{"formula": "gaseous RhOF2", "case": "name: difluorooxorhodium", "xc": "binary-encounter-Bethe (BEB) theory on Hartree-Fock orbitals with an ωB97M-V threshold", "remark": "not checked against measurements", "total electron-impact ionization cross section at 12 eV [Å²]": 0.00828, "total electron-impact ionization cross section at 15 eV [Å²]": 0.131}
{"formula": "gaseous PtO(OH)", "case": "name: hydroxooxoplatinum", "xc": "binary-encounter-Bethe (BEB) theory on G0W0 levels//ωB97X-D3(BJ)", "remark": "not checked against measurements", "total electron-impact ionization cross section at 12 eV [Å²]": 0.259, "total electron-impact ionization cross section at 15 eV [Å²]": 1.23, "total electron-impact ionization cross section at 20 eV [Å²]": 3.23, "total electron-impact ionization cross section at 30 eV [Å²]": 6.05, "total electron-impact ionization cross section at 50 eV [Å²]": 8.56, "total electron-impact ionization cross section at 70 eV [Å²]": 9.30}